First-principles data

Calculations on Tc on Ge's site in rutile GeO2 in P42/mnm (charge +1, spin 1, about C2h symmetry, nucleus: O with 3 Ge at 1.88 to 1.91 Å, 3.45 Å from the atom with the most spin, mean of 4 alike) with HSE06 (remark: the ground state is unsure) yield a net p spin on the atom (in its PAW sphere) of 0.006 electrons. Calculations on Ti on Si's site next to a vacancy of N in beta-Si3N4 in P63/m (on the N site with 3 Si neighbours at a mean 1.74 Å, net spin 0 μB at charge -1 and 1 μB at charge -2, in a metastable form at charge -1) with HSE06 yield a mass-weighted displacement ΔQ between the charge states (-1/-2) of 0.93 amu^½ Å and a largest displacement of an atom between the charge states (-1/-2) of 0.09 Å. With r²SCAN, we obtain for an O atom (neighbours Ga at 1.90 Å (which has 4 O), Zn at 2.03 Å (4 O), Zn at 2.14 Å (4 O), In at 2.17 Å (4 O)) in amorphous 1:1:4 indium-gallium-zinc oxide (defect-free, quenched sample 6) (remark: not checked against measurements; a learned potential made the glass) an initial-state O 1s binding-energy shift (relative to its element's mean in the defect-free film) of 0.47 eV. Calculations on the attack of OH⁻(aq) that breaks the Hf–O bond of Hf(OSiH3)2(OH)-OSiH3 (a cluster representing hafnium silicate) (3 further explicit waters, etchant at 1 mol/L, hydrolysis) with PBE0-D3(BJ)/SMD//B3LYP-D4 (remark: this method missed its lab check; the change with temperature is unreliable; the metal has fewer neighbors than in many solids, so may react far more easily than its film; the metal may hold too few waters; ωB97M-V's barriers on metals are below measured ones; forms with a further bridge, which can be much lower, were left out) yield a log10 of the Eyring rate per bond in s⁻¹ (80 °C, 1 mol/L of etchant) of 4.7. Calculations on a surface O atom (bonded to 3 Mo, and to Zr of the adsorbate; 0.2 Å above the adsorbate-free surface's top heavy atom; one of 2 alike) beside reacted Zr(NEtMe)4 (split into C9H24N3Zr (on Mo and O) and C3H8N (on Mo)) on Mo(110) with half a monolayer of O adsorbed at three-fold hollows in a (2×1) pattern (coverage 0.55 per nm²) with r2SCAN+rVV10 (remark: other products may be lower) yield a shortest bond length O-Mo of 2.06 Å, a longest bond length O-Mo of 2.14 Å and a bond length O-Zr (to the adsorbate) of 2.33 Å. Calculations on Si on Al's site next to a vacancy of N in wurtzite AlN in P63mc (charge -1, spin 1/2, about Cs symmetry, nucleus: Al with 3 N at 2.00 to 2.01 Å, with the most spin) with HSE06 (remark: the isotropic part lacks core polarization) yield an isotropic ²⁷Al hyperfine coupling a of 48.7 MHz and an axial ²⁷Al hyperfine coupling b (A∥ = a + 2b) of 12.0 MHz. With optB86b-vdW on r2SCAN geometries, we obtain for La diffusing by the vacancy mechanism in NiSi2 in Fm-3m, cubic (on Si's site, paired with a vacancy of Si) (remark: the same calculation in r2SCAN missed its lab check; an upper bound) an activation energy of diffusion at a fixed vacancy concentration of -0.95 eV. Calculations on diffusion of the Si vacancy along the Σ5 (310)[001] symmetric tilt grain boundary in fluorite CoSi2 with RPBE (remark: not checked against measurements) yield a segregation energy from the same defect in bulk CoSi2 (negative if bound) of -1.20 eV.